Computed values

At the r2SCAN level, a (0001)-oriented Li₂Cu₂Al surface (space group R-3m) shows an E_vac − EF of 2.61 eV. At the r2SCAN level, a (10-11)-oriented lanthanum dialuminide surface (space group P6/mmm) shows an E_vac − EF of 3.68 eV. According to r2SCAN, a (010)-oriented WRu₂Os surface (space group Cmcm) has an E_vac − EF of 4.80 eV. According to r2SCAN, a (114)-oriented V₄Mo₃Tc surface (space group I4/mmm) has an E_vac − EF of 4.63 eV. According to r2SCAN, a (151)-oriented PdPtCdPb surface (space group Cmcm) has an E_vac − EF of 4.42 eV. According to r2SCAN, the (0001) surface of Zr21Si6C6N22 (space group P-3m1) has an E_vac − EF of 3.85 eV. According to r2SCAN, the (012) surface of TiCoCu2 (space group Pmmn) has an E_vac − EF of 4.62 eV. In experiments on WSi2 (I4/mmm), the work function is 4.7 eV (approximate mid-value of reported values). At the r2SCAN level, a (311)-oriented tungsten disilicide surface (space group Fddd) shows an E_vac − EF of 4.56 eV. According to r2SCAN, a (0001)-oriented ReTc₃O surface (space group P-3m1) has an E_vac − EF of 6.90 eV. At the r2SCAN level, a (20-1)-oriented W₄IrB₄ surface (space group C2/m) shows an E_vac − EF of 4.40 eV. When the (111) surface of Cs (Im-3m) is measured, the work function is 1.9 eV (bcc, single crystal, (111) face). According to r²SCAN+rVV10, a (111)-oriented cesium-I surface has an E_vac − EF of 1.98 eV. According to PBEsol, a (011)-oriented MoRe₂B surface (space group Cmcm) has an E_vac − EF of 5.06 eV.